Calculated properties

A (100) slab of MgLaCu<sub>2</sub>Al [I-4m2, No. 119] (8.3 Å film) was studied in PBEsol (remark: doubtful), where its density of electronic states g(E) within roughly 0.2 eV on either side of the Fermi level equals 0.857 states/eV per atom. Within PBEsol, a (001) slab of ScNbGe [P4/nmm, No. 129] (14.8 Å film) is found to have a density of electronic states g(E) within roughly 0.2 eV on either side of the Fermi level of 0.899 states/eV per atom. Within HSE06, the (001) surface of Pu [Fddd] (10.5 Å film) is found to have a density of electronic states g(E) within roughly 0.2 eV on either side of the Fermi level of 1.116 states/eV per atom. A (311) slab of auricupride (AuCu<sub>3</sub>) (5.6 Å film) was studied in HSE06 (remark: doubtful), where its density of electronic states g(E) within roughly 0.2 eV on either side of the Fermi level equals 0.286 states/eV per atom. Within r²SCAN, SrZnGa<sub>2</sub>Sn [Imm2, No. 44] is found to have a density of electronic states g(E) within roughly 0.2 eV on either side of the Fermi level of 0.187 states/eV per atom. A 2D sheet of TiMoSe<sub>4</sub> [Cm, No. 8] (3 layers) was studied in r²SCAN+D3(BJ), where its density of electronic states g(E) within roughly 0.2 eV on either side of the Fermi level equals 0.522 states/eV per atom. A (100) slab of Hf<sub>2</sub>Cu<sub>2</sub>Ga [P4/mbm, No. 127] (13.0 Å film) was studied in PBEsol, where its density of electronic states g(E) within roughly 0.2 eV on either side of the Fermi level equals 0.643 states/eV per atom. A (100) slab of CaPtGe [Imm2, No. 44] (4.3 Å film) was studied in r²SCAN, where its density of electronic states g(E) within roughly 0.2 eV on either side of the Fermi level equals 0.322 states/eV per atom. Mo2CoNi2Si4 [P-3m1] was studied in LDA, where its density of electronic states g(E) within roughly 0.2 eV on either side of the Fermi level equals 0.980 states/eV per atom. A (10-10) slab of Sc<sub>3</sub>IrRh<sub>2</sub>Sn<sub>3</sub> [P-62m, No. 189] (6.4 Å film) was studied in LDA, where its density of electronic states g(E) within roughly 0.2 eV on either side of the Fermi level equals 0.802 states/eV per atom. A (100) slab of Ti<sub>3</sub>In [I4/mmm, No. 139] (8.0 Å film) was studied in r²SCAN, where its density of electronic states g(E) within roughly 0.2 eV on either side of the Fermi level equals 1.076 states/eV per atom. A (10-11) slab of Rh<sub>2</sub>Co<sub>3</sub> [R-3m, No. 166] (8.9 Å film) was studied in MS-PBEl, where its density of electronic states g(E) within roughly 0.2 eV on either side of the Fermi level equals 1.030 states/eV per atom, its spin polarisation near the Fermi level equals -35.31 % and its largest local magnetic moment (spin contribution) equals 2.115 Bohr magnetons. Within r²SCAN+rVV10, a (010) slab of HfTiMo<sub>2</sub>N<sub>4</sub> [C2/m, No. 12] (5.8 Å film) is found to have a density of electronic states g(E) within roughly 0.2 eV on either side of the Fermi level of 0.436 states/eV per atom. Within HSE06, a (001) slab of VAl<sub>12</sub> [Im-3, No. 204] (3.8 Å film) is found to have a density of electronic states g(E) within roughly 0.2 eV on either side of the Fermi level of 0.246 states/eV per atom and a largest local magnetic moment (spin contribution) of 2.613 Bohr magnetons. Within LDA, the (100) surface of In2AlSb3 [Pmmn] (5.0 Å film) (remark: doubtful) is found to have a density of electronic states g(E) within roughly 0.2 eV on either side of the Fermi level of 0.305 states/eV per atom. A (100) slab of Cr<sub>2</sub>As [P4/nmm, No. 129] (8.7 Å film) was studied in MS0 (remark: doubtful), where its density of electronic states g(E) within roughly 0.2 eV on either side of the Fermi level equals 0.487 states/eV per atom, its spin polarisation near the Fermi level equals -2.19 % and its largest local magnetic moment (spin contribution) equals 3.506 Bohr magnetons.